Simulation summary

hydroxylated m-ZrO2(001) [7.5 bridging OH nm⁻², 0.9 OH nm⁻² → Br] (1.07 nm² cell) was studied in r²SCAN+rVV10, where its N_broken (back bonds, per cell) equals 0.

3/4-ML F-covered GaN(0001) (ML = one F per top Ga) after uptake of 1.9 HF per nm² (1.05 nm² cell) was studied in r²SCAN+rVV10 (remark: a rebuilt layer, which a real surface needn't reach; the polar slab has an unscreened field), where its N_broken (back bonds, per cell) equals 5.